Calculated properties

Zn₃NiPt [C2/c, #15], (001) face, 8.6 Å thick layer
functional: DFT (r2SCAN)
work function φ: 4.82 eV